DFT results

tetragonal Ga₆PdBa in P4/mmm, (211) face by r²SCAN+rVV10 -> specific surface energy 1.10 J/m²
CaReB4 in Pbam, (120) surface by r²SCAN -> specific surface energy 2.40 J/m²
triclinic WTaCsO₅F₂ in P1, (001) face by r²SCAN+rVV10 -> specific surface energy 0.23 J/m²
orthorhombic ordered Sn₀.₅Si₀.₅O₂ in Cmcm, (111) face by GGA-PBEsol -> specific surface energy 1.16 J/m²
orthorhombic AgMg₃PdP₃O₁₂ in Imma, (011) face by r²SCAN+rVV10 -> specific surface energy 1.07 J/m²
orthorhombic ordered Ga₂Al₂Ge₀.₂₅Si₀.₇₅Sb₂Te in P222, (120) face by r²SCAN+rVV10 -> specific surface energy 0.78 J/m²
PtN2 in Pa-3, (302) surface by r²SCAN (remark: perhaps lowered by a distortion) -> specific surface energy 2.44 J/m²
monoclinic Ba₃Si₆O₁₂N₂ in Cm, (201̄) face by r²SCAN (remark: perhaps lowered by a distortion) -> specific surface energy 0.91 J/m²
rhombohedral Al₃IrZr₂ in R3̄m, (011̄2) face by r²SCAN -> specific surface energy 2.07 J/m²
rhombohedral BaLi₄As₂ in R3̄m, (101̄1) face by r²SCAN+rVV10 -> specific surface energy 0.61 J/m²
trigonal ZrNa₂Se₂ in P3̄m1, (0001) face by r²SCAN+rVV10 -> specific surface energy 0.35 J/m²
Nb2SiC in P63/mmc, (10-11) surface by r²SCAN -> specific surface energy 2.28 J/m²
monoclinic GaZnMgS₃Cl in P2₁/m, (001) face by r²SCAN -> specific surface energy 0.04 J/m²
tetragonal AlPd₄ in I4/m, (121) face by r²SCAN -> specific surface energy 1.45 J/m²
zinc-blende BAs, (210) face by r²SCAN+rVV10 (remark: may be polar) -> specific surface energy 2.05 J/m²
tetragonal Mg₃Si₂ in P4/mbm, (201) face by r²SCAN -> specific surface energy 0.81 J/m²
cubic As₂S₃ in Ia3̄, (321) face by r²SCAN+rVV10 -> specific surface energy 0.38 J/m²
monoclinic Fe₈LaCa₃As₈ in C2/m, (001) face by r²SCAN -> specific surface energy 0.99 J/m²
orthorhombic Cu₂Y₂O₅ in Pna2₁, (101) face by r²SCAN (remark: may be polar) -> specific surface energy 1.19 J/m²
tetragonal Fe₂CaBaO₅ in P4/mmm, (101) face by r²SCAN+U -> specific surface energy 1.00 J/m²
tetragonal CaSr₂F₆ in I4/mmm, (105) face by r²SCAN+rVV10 -> specific surface energy 0.73 J/m²
Ba5O4F2 in P-3m1, (0001) surface by r²SCAN+rVV10 -> specific surface energy 0.40 J/m²
orthorhombic Ga₄PtKGe₂ in Pmm2, (012) face by r²SCAN+rVV10 -> specific surface energy 0.86 J/m²
CrN2 in P63/mmc, (10-14) surface, no spin by r²SCAN -> specific surface energy 2.81 J/m²
monoclinic Zr₂MgO₅ in C2/c, (310) face by r²SCAN -> specific surface energy 1.12 J/m²
trigonal Hg₄Ti₄C₃ in P3̄m1, (0001) face by r²SCAN -> specific surface energy 0.43 J/m²
monoclinic NiPb₁₅S₃₂ in C2, (010) face, no spin by r²SCAN -> specific surface energy 0.28 J/m²
RhO2 in Pnma, (001) surface by r²SCAN+rVV10 -> specific surface energy 1.21 J/m²
rhombohedral Be₄BPS₄ in R3m, (112̄3) face by r²SCAN (remark: may be polar) -> specific surface energy 0.96 J/m²
cubic HfPdBa₂O₆ in Fm3̄m, (211) face by r²SCAN+rVV10 -> specific surface energy 1.88 J/m²
Li2Ca6Mg3ZrS12 in C2/m, (132) surface by r²SCAN+rVV10 -> specific surface energy 0.59 J/m²
tetragonal FeSbO₄ in I4₁md, (110) face by r²SCAN -> specific surface energy 1.26 J/m²